Computed values

compound & space group & functional & formation energy [eV/atom] \\
\hline
orthorhombic CuTi$_4$O$_2$ & Cmcm, no. 63 & DFT-r2SCAN & -1.66 \\
monoclinic AlZr$_2$Sb$_2$ & P2$_1$, no. 4 & r2SCAN+rVV10 & -0.55 \\
monoclinic HfAsN$_3$ & C2/m, no. 12 & DFT-r2SCAN & -0.62 \\
monoclinic Al$_2$Co$_5$Te$_3$ & P2$_1$/m, no. 11 & r2SCAN+rVV10 & -0.07 \\